Calculated properties

rVV10 predicts that monoclinic ScBi3Se4Te2 (No. 8) has a minimum optical phonon frequency ω_min at the Γ point (imaginary modes negative) of 35.84 cm-1. PBEsol on HSE06 bands with spin–orbit coupling predicts that orthorhombic strontium disulfide (No. 71) has an isotropically averaged electron mobility μe at 300 K of 19.01 cm²/(V s). r2SCAN+SOC gives orthorhombic ordered FrBr0.75I0.25 (No. 65) a heat of formation of -1.98 eV/atom. HSE06 hybrid DFT gives orthorhombic Ti5Ru (No. 65) (ε_[100] = +3%, uniaxial) a density of states within about 0.2 eV of the Fermi energy of 0.717 states/eV per atom, an E(ε) − E(0) of 9.961 meV/atom and a uniaxial tensile stress (negative in compression) of 6.463 GPa. r2SCAN+rVV10 predicts that tetragonal MgZr2Al (No. 123) has a density of states within about 0.2 eV of the Fermi energy of 0.671 states/eV per atom and a ⟨vF⟩ of 3.504 10⁵ m/s. rVV10 predicts that monoclinic ZrW2S6 (No. 12) has a heat of formation of -0.99 eV/atom. SevenNet-l3i5 (machine-learned potential) gives hexagonal CaZrSe2 (No. 194) a minimum optical phonon frequency ω_min at the Γ point (imaginary modes negative) of 57.69 cm-1. PET-MAD-S 1.6 (machine-learned potential) gives monoclinic Cs2SrSn2S4 (No. 12) a Debye temperature from elastic constants of 152.5 K.